Calculated properties

With PBEsol, we obtain for (11-21)[1-100] symmetric tilt grain boundary in hcp Hf (remark: not checked against measurements) a work of separation (W_sep) of 3.87 J/m2.
Calculations on the bcc Mo(110)/fcc Cu(111) interface with 7.8 N atoms/nm² (listed bottom to top, common cell with 11:14 surface unit cells, peak strain 1.7%, successive crystals' close-packed directions rotated 4°) with PBEsol (remark: the same calculation in r2SCAN missed its lab check; an idealized interface) yield a W_sep,min of 2.33 J/m2.
With PBEsol, we obtain for the Σ43 (556)[1-10] symmetric tilt grain boundary in bcc W (remark: not checked against measurements) a work of separation (W_sep) of 5.33 J/m2.
Calculations on the Σ17 (530)[001] symmetric tilt grain boundary in fcc Ag with PBEsol (remark: not checked against measurements) yield a work of separation (W_sep) of 1.83 J/m2.
With RPBE, we obtain for the Σ = 5 (430)/(100) asymmetrical tilt boundary about [001] in face-centred cubic Rh (remark: not checked against measurements) a work of separation (W_sep) of 2.95 J/m2.
With r²SCAN, we obtain for the twin boundary on (11-22) in WC-type TaN (remark: not checked against measurements) a work of separation (W_sep) of 3.84 J/m2.
Calculations on the Σ19 (331)[1-10] symmetric tilt grain boundary in rock-salt TiC with RPBE (remark: not checked against measurements) yield a work of separation (W_sep) of 4.53 J/m2.
Calculations on the Σ3 asymmetric tilt GB in fcc Al, (771) plane of one grain facing (113) of the other, tilt axis [1-10] with RPBE (remark: not checked against measurements) yield a work of separation (W_sep) of 1.54 J/m2.
With r²SCAN, we obtain for the Σ17 STGB with boundary plane (223) and tilt axis [1-10] in cubic rock-salt TiN (remark: not checked against measurements) a work of separation (W_sep) of 3.71 J/m2.
Calculations on the Mo-Mo contact between bcc (110) faces with interfacial N at 12.5 at/nm² (stacking from bottom to top, close-packed rows parallel) with RPBE (remark: the same calculation in r2SCAN missed its lab check; an idealized interface) yield a W_sep,min of 2.29 J/m2.
Calculations on the Σ29 (730)[001] coincidence site lattice symmetric tilt boundary in fcc iridium with PBEsol (remark: not checked against measurements) yield a work of separation (W_sep) of 5.08 J/m2.
Calculations on the (11-26)[1-100] symmetric tilt grain boundary in hcp Re with PBEsol (remark: not checked against measurements) yield a work of separation (W_sep) of 5.92 J/m2.
With RPBE, we obtain for the (115)[1-10] symmetric tilt grain boundary in WSi2 with the C11b structure (remark: not checked against measurements; the work of separation may be too high; may not be converged) a work of separation (W_sep) of 2.83 J/m2.
With PBEsol, we obtain for the fcc Cu(111)/Cu(111) interface with 45.2 × 10¹⁴ O atoms/cm² between the two sides (bottom-to-top order, close-packed directions parallel, both leads aligned) (remark: the same calculation in r2SCAN missed its lab check; an idealized interface; the parted faces rebuild; a lower structure may exist) a W_sep,min of 0.71 J/m2.
With RPBE, we obtain for the Σ97 (978)[11-2] symmetric tilt grain boundary in bcc Ta (remark: not checked against measurements; may depend on the cell's size) a work of separation (W_sep) of 3.82 J/m2.
Calculations on the Σ3 (112)[1-10] symmetric tilt grain boundary in fluorite CoSi2 with r²SCAN (remark: not checked against measurements; may include another fault beside the boundary; a lower structure may exist) yield a work of separation (W_sep) of 3.52 J/m2.
With PBEsol, we obtain for the VSi2/O/VSi2 stack ((0001)-oriented C40 leads, 2.8 O atoms/nm²) (stacking from bottom to top, close-packed rows parallel) (remark: the same calculation in r2SCAN missed its lab check; an idealized interface) a W_sep,min of 3.28 J/m2.
With PBEsol, we obtain for the Σ5 (430)/(100)[001] asymmetric tilt grain boundary in CsCl-type NiAl (remark: not checked against measurements) a work of separation (W_sep) of 3.36 J/m2.
Calculations on the C54 TiSi2(001) / 7.7 N atoms per nm² / bcc Mo(110) junction (layers listed bottom to top, 4:11 surface-cell match, strain up to 2%, close-packed rows of each crystal rotated 13° from those of the previous one, a < b < c setting) with RPBE (remark: the same calculation in r2SCAN missed its lab check; an idealized interface; the parted faces rebuild; a lower structure may exist) yield a W_sep,min of 2.22 J/m2.
With PBEsol, we obtain for the Σ37 (610)[001] symmetric tilt grain boundary in CsCl-type RuAl (remark: not checked against measurements) a work of separation (W_sep) of 4.36 J/m2.
With RPBE, we obtain for the (20-21)[1-210] symmetric tilt grain boundary in hcp Ru (remark: not checked against measurements) a work of separation (W_sep) of 4.62 J/m2.
With HSE06, we obtain for the Σ51 (117)[1-10] symmetric tilt grain boundary in diamond-cubic Si (remark: not checked against measurements; may depend on the cell's size) a work of separation (W_sep) of 2.37 J/m2.
Calculations on the hcp Ru(0001) / 7.3 C atoms per nm² / CsCl-type NiAl(110) junction (stacking listed from the bottom, 13:7 coincidence supercell, up to 1.1% strain, close-packed rows aligned) with RPBE (remark: the same calculation in r2SCAN missed its lab check; an idealized interface; the parted faces rebuild; a lower structure may exist) yield a W_sep,min of 2.86 J/m2.
Calculations on the twin boundary on (110) in MnP-type NiSi with PBEsol (remark: not checked against measurements) yield a work of separation (W_sep) of 3.63 J/m2.
With PBEsol, we obtain for the Σ3 (110) twist grain boundary in CsCl-type IrAl (remark: not checked against measurements) a work of separation (W_sep) of 3.36 J/m2.
With PBEsol, we obtain for the Σ13 (320)[001] symmetric tilt grain boundary in diamond-cubic C (remark: not checked against measurements) a work of separation (W_sep) of 8.35 J/m2.
Calculations on the Σ3 ATGB with boundary planes (22-1) and (001) and tilt axis [1-10] in cubic rock-salt HfN with RPBE (remark: not checked against measurements; a lower structure may exist; the cut leaves faces that lie above the crystal's plain ones) yield a work of separation (W_sep) of 2.60 J/m2.
With r²SCAN, we obtain for Σ5 [001](210) symmetric tilt grain boundary in fcc Au (remark: not checked against measurements) a work of separation (W_sep) of 1.65 J/m2.
With PBEsol, we obtain for the (334)[1-10] symmetric tilt grain boundary in MoSi2 with the C11b structure (remark: not checked against measurements) a work of separation (W_sep) of 3.32 J/m2.
Calculations on the Σ3 (0001) twin boundary in corundum Al2O3 with PBEsol (remark: not checked against measurements) yield a work of separation (W_sep) of 2.89 J/m2.